Calculated properties

crystal, symmetry, system, functional, remark, result
CuGaW2O8, No. 3, "F dopant on an O site (FO) (site 4 of 4), 1/16 substitution", PBEsol, -, a-axis length 4.599 Å; lattice parameter b 5.618 Å; lattice parameter c 4.984 Å; average distance from the impurity site to the 3 nearest atoms 2.130 Å; change in cell volume per atom 0.951 %
(11-20) TiNbAlC surface, No. 187, 7.6 Å thick film, PBEsol, -, DOS within ~0.2 eV of EF 0.590 states/eV per atom
(010) orthorhombic CoTe2 surface, -, 9.4 Å thick film, PBE, doubtful, maximum site-projected spin moment 0.174 μB
hexagonal Gd2O3, P-3m1, -, r²SCAN, -, maximum site-projected spin moment 6.749 μB
ordered Mg0.5Zn0.5O, No. 166, -, rigid-ion Morse (force field), -, average volume per atom 9.3 Å3/atom
(001) Al4GeO8 surface, No. 12, 22.7 Å thick film, PBEsol, -, electron affinity (EA) 4.62 eV
MoTaS4, No. 187, "neutral S-site vacancy (VS) (next to 3 Ta), 24-atom cell, chemical potentials of the pure elements", PET-OMat-S (machine-learned potential), doubtful: it includes the strain energy of another functional's geometry, formation energy 2.63 eV
CdSnSb2, No. 156, -, PBEsol, -, elastic stiffness c13 25.04 GPa; elastic stiffness c33 69.66 GPa; elastic stiffness c44 10.42 GPa; Poisson's ratio νH in the Hill approximation 0.379; vL (polycrystal) 3.127 km/s; shear sound speed (polycrystalline) 1.381 km/s